DFT results

- 4H-SiC slab with a bare (11-20) face, surface C atom (bonded to 3 Si, and to Si of the adsorbate; level with the adsorbate-free surface's top heavy atom) beside reacted SiH2Cl2 (split into ClH2Si (on C and Si) and Cl (on Si)), coverage 0.93 per nm²: r²SCAN+rVV10 (remark: other products may be lower) minimum C–Si bond length 1.85 Å, maximum bond distance r_max(C–Si) 1.95 Å, C(surface)-Si(adsorbate) bond distance 1.83 Å